Crystal & Case & Method & Remark & Result \\
\hline
bare W(110) surface & reaction [C3H5O]* + Hf(NMe2)4 → NMe2* + [C3H5O]Hf(NMe2)3* (Hf(NMe2)4 = tetrakis(dimethylamido)hafnium) at a full inhibitor layer of acetone (bound by acetone → C3H5O* + ½ H2; 4.7 per nm²), less one molecule per cell,, 1.48 nm² surface unit cell, gas-phase pressure of 10 Pa & transition-state theory on rev-vdW-DF2//r²SCAN+rVV10 & not checked against measurements; an unconfirmed saddle; with estimated vibrations & log10(k/s⁻¹) from the adsorbed state at 250 °C -7.9 \\
clean TiN (100) facet & reaction [CH3O3S]* + MoCl5 → Cl* + [CH3O3S]MoCl4* at a full inhibitor layer of methanesulfonic acid (bound by MeSO3H → CH3SO3* + ½ H2; 5.6 per nm²), less one molecule per cell,, 1.78 nm² surface unit cell, gas-phase pressure of 10 Pa & transition-state theory on rev-vdW-DF2//r²SCAN+rVV10 & not checked against measurements; each molecule is taken to wait as the bound ion; from a constrained structure, not a true saddle; the adsorbed precursor is ionized, so this holds only at about one per cell; with estimated vibrations & log10(k/s⁻¹) from the adsorbed state at 400 °C -19.3 \\
amorphous SiO2 with 4.1 OH per nm² & reaction O-H* + Ru(acac)3 → O-Ru(acac)2* + Hacac (Ru(acac)3 = tris(acetylacetonato)ruthenium) at a full inhibitor layer of acetic acid (bound by AcOH + OH* → C2H3O2* + H2O; 3.4 per nm²), less one molecule per cell,, 1.45 nm² cell, gas at 10 Pa & transition-state theory on HSE06-D3(BJ)//r²SCAN+rVV10 & not checked against measurements; crowded by its periodic images; from a constrained structure, not a true saddle; one patch of a glass that a learned potential made; the slab has a lower form; the top may be a constrained point on the way into the layer; with estimated vibrations & log10(k/s⁻¹) from the adsorbed state at 250 °C -5.7 \\
a-HfO$_{2}$ with a surface OH coverage of 6.7 per nm² & reaction [C3H4F3S]* + HfCl4 → Cl* + [C3H4F3S]HfCl3 at a full inhibitor layer of CF3C2H4SH (bound by CF3C2H4SH + OH* → C3H4SF3* + H2O; 3.3 per nm²), less one molecule per cell,, 1.19 nm² surface unit cell, gas-phase pressure of 10 Pa & transition-state theory on rev-vdW-DF2//r²SCAN+rVV10 & not checked against measurements; from a constrained structure, not a true saddle; one patch of a glass that a learned potential made; the constraint may raise the top; the products lie above the transition state; with estimated vibrations & log10(k/s⁻¹) from the adsorbed state at 250 °C -2.7 \\
a-Al$_{2}$O$_{3}$ with a surface OH coverage of 7.2 per nm² & reaction O-[C5H10F3Si]* + MoO2Cl2 → O-MoO2Cl* + [C5H10F3Si]Cl at a full inhibitor layer of (dimethylamino)dimethyl(3,3,3-trifluoropropyl)silane (bound by SiMe2(C2H4CF3)(NMe2) + H* → SiC5H10F3* + C2H7N; 1.8 per nm²), less one molecule per cell,, 1.11 nm² surface unit cell, gas-phase pressure of 10 Pa & transition-state theory on ωB97M-V//r²SCAN+rVV10 & not checked against measurements; one patch of a glass that a learned potential made; the slab has a lower form; with estimated vibrations & log10(k/s⁻¹) from the adsorbed state at 400 °C 0.8 \\
bare Cu(100) surface & reaction [C4H9S]* + Ru(EtCp)2 → EtCp* + [C4H9S]Ru(EtCp) (Ru(EtCp)2 = bis(ethylcyclopentadienyl)ruthenium) at a full inhibitor layer of butanethiol (bound by BuSH → C4H9S* + ½ H2; 5.9 per nm²), less one molecule per cell,, 1.01 nm² surface unit cell, gas-phase pressure of 10 Pa & transition-state theory on optB88-vdW//r²SCAN+rVV10 & not checked against measurements; a higher saddle may lie on the way; an inhibitor lifts off the surface, over an unknown barrier; crowded by its periodic images; from a constrained structure, not a true saddle; includes a rearrangement of the surface; the reference layer relaxed to a lower form; the top may be a constrained point on the way into the layer; with estimated vibrations & log10(k/s⁻¹) from the adsorbed state at 250 °C -16.1 \\
bare Ru(0001) surface & reaction [C3H4F3S]* + Ru(tmm)(CO)3 → [C3H4F3S]Ru(tmm)(CO)2* + CO (Ru(tmm)(CO)3 = tricarbonyl(trimethylenemethane)ruthenium) at a full inhibitor layer of CF3C2H4SH (bound by CF3C2H4SH → C3H4SF3* + ½ H2; 5.7 per nm²), 1.57 nm² surface unit cell, gas-phase pressure of 10 Pa & transition-state theory on optB88-vdW//r²SCAN+rVV10 & not checked against measurements; from a constrained structure, not a true saddle; its electronic state is in doubt; with estimated vibrations & log10(k/s⁻¹) from the adsorbed state at 250 °C -80.0 \\